Simulation summary

At the r²SCAN+rVV10 level, a surface Hf atom (bonded to 6 O, and to F of the adsorbate; 3.1 Å below the adsorbate-free surface's top heavy atom) beside intact adsorbed CF2 on a-HfO2 with OH coverage of 6.7 nm⁻² (surface coverage 0.84 nm⁻²) (remark: one small patch, and a learned potential made the glass; partly dissociated, with a bond stretched by over 18%; at best metastable, as a reacted form is lower; a bond of the surface opens) shows a minimum Hf–O bond length of 2.00 Å, a maximum Hf–O bond length of 2.28 Å and a bond length between surface Hf and adsorbate F of 2.29 Å.